Computed values

PET-OMat-S (machine-learned potential) run on ZnRhP2 (space group No. 160) finished: minimum optical phonon frequency ω_min at the Γ point (imaginary modes negative) = 55.19 cm^-1
PET-MAD-S 1.6 (machine-learned potential) run on ordered Sc0.8Ga0.2N (space group No. 12) finished: minimum optical phonon frequency ω_min at the Γ point (imaginary modes negative) = 108.7 cm^-1